Calculations on Ag incorporated on the Ni sublattice in Zr-Ti-Ni compound Zr2Ti3Ni2 (#12) (1-in-8 replacement) with DFT-PBEsol yield a density of states within about 0.4 eV of the Fermi energy of 1.194 states/eV per atom.
Calculations on the Ba-Pt-Ni compound BaPt3Ni2 (#191) with DFT-PBEsol yield a density of states within about 0.4 eV of the Fermi energy of 1.040 states/eV per atom.